We ran PBEsol ΔSCF on r²SCAN+rVV10 geometries on a surface Ta atom (bonded to H and 10 Ta, and to Si of the adsorbate; level with the adsorbate-free surface's top heavy atom; one of 2 alike) beside the adsorbed product of the step SiH3* → SiH2* + H* (earlier: SiH4 dissociates at its bond to H) on bare Ta(110) (coverage 0.81 per nm²) (remark: its lab check passed, but had no case like this; the product may have lower forms) and found that its Ta 4f7/2 BE (vs. EF, one-point calibration to experiment) is 21.78 eV and its ΔEB(Ta 4f7/2) relative to the substrate line is 0.22 eV.